{"compound": "monoclinic CaZrC4", "space_group": "P2/m, no. 10", "system": "P-1 ordered phase, 67% dissimilar pairs", "method": "GGA-PBEsol", "formation energy [eV/atom]": 0.07}
{"compound": "W2MoTaS8", "space_group": "P-6m2", "method": "r²SCAN", "remark": "doubtful: it includes the strain energy of another functional's geometry", "formation energy [eV/atom]": -0.97}
{"compound": "tetragonal CoPtSi4", "space_group": "I41/amd, no. 141", "method": "PW91", "remark": "doubtful: it includes the strain energy of another functional's geometry", "formation energy [eV/atom]": -0.42}
{"compound": "rhombohedral In2TeSe", "space_group": "R3m, no. 160", "method": "r²SCAN+rVV10", "remark": "doubtful: it includes the strain energy of another functional's geometry", "formation energy [eV/atom]": -0.52}
{"compound": "orthorhombic tantalum(IV) telluride", "space_group": "Pnma, no. 62", "method": "SevenNet-0 (machine-learned potential)", "remark": "doubtful: it includes the strain energy of another functional's geometry", "formation energy [eV/atom]": -0.40}
{"compound": "tetragonal EuFe4B4", "space_group": "P42/n, no. 86", "method": "PBE+U", "formation energy [eV/atom]": -0.32}
{"compound": "hexagonal SnSiC2", "space_group": "P63mc, no. 186", "method": "PET-OMAD-S+D3(BJ) (machine-learned potential)", "formation energy [eV/atom]": 0.36}
{"compound": "tetragonal Tl2LiBiCl6", "space_group": "P4/mmm, no. 123", "method": "PET-OMat-S (machine-learned potential)", "formation energy [eV/atom]": -1.30}
{"compound": "Hg2AsCl", "space_group": "R3m", "method": "SevenNet-0 (machine-learned potential)", "formation energy [eV/atom]": -0.25}
{"compound": "rhombohedral Li2TiWO6", "space_group": "R3, no. 146", "method": "GGA-PBEsol", "remark": "doubtful: it includes the strain energy of another functional's geometry", "formation energy [eV/atom]": -2.51}
{"compound": "orthorhombic SrFe2OS2", "space_group": "Pmmn, no. 59", "method": "SCAN", "remark": "doubtful: it includes the strain energy of another functional's geometry", "formation energy [eV/atom]": -1.49}
{"compound": "tetragonal copper(I) orthovanadate", "space_group": "I-42m, no. 121", "method": "r²SCAN", "formation energy [eV/atom]": -1.34}
{"compound": "TaNbC2", "space_group": "P-3m1", "method": "PET-MAD-S 1.6 (machine-learned potential)", "formation energy [eV/atom]": -0.71}
{"compound": "cubic lead scandium tantalum oxide", "method": "SevenNet-l3i5 (machine-learned potential)", "formation energy [eV/atom]": -2.35}
{"compound": "tetragonal magnesium tin nitride", "space_group": "I-42d, no. 122", "method": "PW91", "formation energy [eV/atom]": -0.36}
{"compound": "tetragonal RuCoGeAl", "space_group": "P4mm, no. 99", "method": "GGA-PBE", "formation energy [eV/atom]": -0.39}